crystal & case & theory & remark & thermodynamic threshold (T = 0 K) [eV] \\
\hline
gas-phase ion-pair formation e⁻ + SiH2(SMe2) → SiH(SMe2)⁺ + H⁻ + e⁻ & - & PBE0-D3(BJ)//ωB97X-D3(BJ) & not checked against measurements & 8.90 \\
the gas-phase dissociative electron attachment e⁻ + MoF3Cl → MoF2Cl + F⁻ & - & r²SCAN-D4//ωB97X-D3(BJ) & not checked against measurements & 1.50 \\
gas-phase dissociative ionization e⁻ + Al(O)Me → AlMe + O⁺ + 2 e⁻ & - & B2GP-PLYP-D3(BJ)//ωB97X-D3(BJ) & not checked against measurements & 18.92 \\
formation of the OCH2CF3⁺/H⁻ ion pair (cation rearranged) in electron collisions with free CF3CH2OH molecules & parent molecule: 2,2,2-trifluoroethanol & ωB97M-V//ωB97X-D3(BJ) & not checked against measurements & 11.49 \\
gas-phase dissociative electron attachment e⁻ + CF2=C=CF2 → C3F3 + F⁻ & parent molecule: tetrafluoroallene & ωB97M-V//ωB97X-D3(BJ) & not checked against measurements & 1.80 \\
dissociative attachment of a free electron to GeCl(NH2)3 (gas phase, products Ge(NH2)3⁻ and Cl) & - & B2GP-PLYP-D3(BJ)//ωB97X-D3(BJ) & not checked against measurements & 2.77 \\
the gas-phase ion-pair formation e⁻ + ZnF(OH) → ZnF⁺ + OH⁻ + e⁻ & - & PBE0-D3(BJ)//ωB97X-D3(BJ) & not checked against measurements & 11.89 \\
gas-phase dissociative ionization e⁻ + MnMe(CO)2 → MnMe(CO) + CO⁺ + 2 e⁻ & - & CCSD(T)//ωB97X-D3(BJ) & not checked against measurements; spin-contaminated; a structure keeps a stray imaginary mode & 14.57 \\